Simulation summary

* Ru (P6$_3$/mmc, #194), (0001) cleavage through a layer of substitutional Rh on Ru sites, 3.95 Rh atoms/nm² (1 per 4 primitive surface cells), charge-neutral supercell, cleaved between atomic layers 2.13 Å apart: r2SCAN+rVV10 on r2SCAN geometries (remark: not checked against measurements) change in the rigid work of separation per Rh atom (from the pure crystal's) -0.42 eV, peak traction (in rigid separation, estimated at r2SCAN's peak opening) 40.7 GPa, relative change in the peak traction (from the pure crystal's, estimated at r2SCAN's peak opening) -3.2 %